At the r2SCAN meta-GGA level, S substituting for Si at the coincidence NiSi2–TiN interface (Si-terminated NiSi2(111), N-terminated TiN(111)) (0.88 nm² of interface per solute atom, surface cell ratio 7:12, relative rotation 10.9°, residual TiN strain -2.8% / -2.8%) (remark: not checked against measurements; an idealized interface, with no sites tried inside the TiN; the fracture surfaces are metastable; the conductor would break within itself first) shows an energy to move a solute from a substitutional site in bulk NiSi2 to the NiSi2 fracture surface (negative if bound) of -3.16 eV.
According to r2SCAN meta-GGA, S substituting for Si at the coincidence interface of Si-terminated NiSi2(111) with O-terminated α-quartz SiO2(0001) (one solute atom per 0.88 nm², matched at 7:4 surface cells, rotated by 19.1°, SiO2 strained by 2.4% and 2.4%) (remark: not checked against measurements; an idealized interface, with no sites tried inside the SiO2; the partner has distorted; the conductor would break within itself first; the bare oxygen-rich face may have a lower form) has an energy to move a solute from a substitutional site in bulk NiSi2 to the NiSi2 fracture surface (negative if bound) of -3.23 eV.